First-principles data

According to r2SCAN, a defect pair of O at the As position and C at the As position in cubic aluminum arsenide (q = 0) (remark: such values missed their lab check; one k-point can split like atoms by about 0.3 eV) has an initial-state As 3d binding-energy shift from the perfect crystal (mean over 2 atoms 3.1 Å from the defect's centre) of 0.05 eV, an initial-state As 3d binding-energy shift from the perfect crystal (mean over 2 atoms 3.5 Å from the defect's centre) of 0.17 eV, an initial-state As 3d binding-energy shift from the perfect crystal (mean over 2 atoms 5.1 Å from the defect's centre) of 0.01 eV, an initial-state As 3d binding-energy shift from the perfect crystal (mean over 2 atoms 5.5 Å from the defect's centre) of -0.08 eV and an initial-state As 3d binding-energy shift from the perfect crystal (one atom 5.8 Å from the defect's centre) of 0.01 eV. At the r2SCAN level, Se on As's site next to a vacancy of Ga in zinc-blende GaAs (F-43m) (charge -2) (remark: such values missed their lab check; one k-point can split like atoms by about 0.3 eV) shows an initial-state As 3d binding-energy shift from the perfect crystal (mean over 3 atoms 2.8 Å from the defect's centre) of -1.13 eV.